DFT results

## Li₂PdO₂ (Immm)
evGW0 from PBE results
minimum direct band gap (evGW0): 3.86 eV